First-principles data

clean Cu(111) surface, reaction [C2H3O2]* + Ru(chd)(CO)3 → [C2H3O2]Ru(chd)(CO)2* + CO (Ru(chd)(CO)3 = tricarbonyl(1,3-cyclohexadiene)ruthenium) at a full inhibitor layer of acetic acid (bound by AcOH → C2H3O2* + ½ H2; 6.7 per nm²), less one molecule per cell,, 1.48 nm² surface unit cell by r²SCAN+rVV10 (remark: not checked against measurements; an unconfirmed saddle) => saddle-point energy relative to the isolated reactants 1.42 eV, activation barrier from the adsorbed state 2.10 eV
bare TiN(100) surface, ZrCl4 adsorbed on a full inhibitor layer of aniline (bound by aniline → C6H6N* + ½ H2; 4.5 per nm²), less one molecule per cell,, 1.78 nm² surface unit cell by transition-state theory on r²SCAN+rVV10 (remark: not checked against measurements; its electronic state is in doubt; with estimated vibrations) => Ea(molecular desorption, 250 °C) in the Arrhenius rate law 1.48 eV, log10 of the prefactor of molecular desorption in s⁻¹ at 250 °C 18.2, log10(k_des/s⁻¹) for molecular desorption at 150 °C 0.6, log10(k_des/s⁻¹) for molecular desorption at 250 °C 4.0, log10(k_des/s⁻¹) for molecular desorption at 350 °C 6.3
a-HfO2 (6.7 OH/nm²), reaction OctSH → C8H17S* + H* (by S-H scission; OctSH = 1-octanethiol), 2.39 nm² surface unit cell by rev-vdW-DF2//r²SCAN+rVV10 (remark: not checked against measurements; one patch of a glass that a learned potential made; the product is barely a minimum) => energy of the adsorbed products relative to the separated reactants -0.90 eV
a-SiO2 (4.1 OH/nm²), reaction O-H* + Ru(tmm)(CO)3 → O-Ru(CO)3(tmm·H)* (Ru(tmm)(CO)3 = tricarbonyl(trimethylenemethane)ruthenium) at a full inhibitor layer of octylphosphonic acid (bound by OctPO3H2 + OH* → PC8H18O3* + H2O; 4.1 per nm²), less one molecule per cell,, 1.45 nm² surface unit cell by optB88-vdW//r²SCAN+rVV10 (remark: not checked against measurements; one patch of a glass that a learned potential made; the reference layer relaxed to a lower form; the slab has a lower form) => energy of the adsorbed products relative to the separated reactants 0.82 eV
bare W(110), reaction AlMe2(OiPr) → AlC4H10O* + CH3* (AlMe2(OiPr) = isopropoxodimethylaluminium) at a full inhibitor layer of aniline (bound by aniline → C6H6N* + ½ H2; 2.7 per nm²), less one molecule per cell,, 1.48 nm² cell, gas at 10 Pa by transition-state theory on r²SCAN+rVV10 (remark: not checked against measurements; with estimated vibrations) => Arrhenius parameter Ea for the rate constant from the adsorbed state at 250 °C 0.14 eV, log₁₀ of the Arrhenius prefactor for the surface reaction starting from the adsorbed state, in s⁻¹, at 250 °C 13.1, log10 of the rate constant from the adsorbed state in s⁻¹ at 250 °C 11.7, base-10 logarithm of the reverse rate coefficient in s⁻¹ at 250 °C 9.2, log10(r_fwd / s⁻¹) per site at 250 °C, reverse reaction neglected 4.3
ruthenium (0001) surface with an ordered (2×2) oxygen adlayer in hcp hollows at 1/4 monolayer coverage, bis(ethylcyclopentadienyl)ruthenium adsorbed on a full inhibitor layer of aniline (bound by aniline → C6H6N* + ½ H2; 4.0 per nm²), 1.76 nm² surface unit cell by r²SCAN+rVV10 => nearest-neighbour distance from the molecule's H to inhibitor C 2.59 Å, z(Ru, precursor) − z(top heavy atom, undisturbed layer) 2.2 Å, net Bader charge on the adsorbed molecule 0.00 e